Calculated properties

We ran SevenNet-l3i5 (machine-learned potential) on ZrHf₄O₁₀ in C2/m, no. 12 and found that its lowest optical-branch frequency at the BZ center (negative for an imaginary mode) is 80.70 cm-1.
We ran PET-OMat-S (machine-learned potential) on ZnMgO₂ in P3m1, no. 156 (remark: without LO-TO splitting) and found that its highest phonon wavenumber at q = 0 (without LO–TO splitting) is 517 cm-1.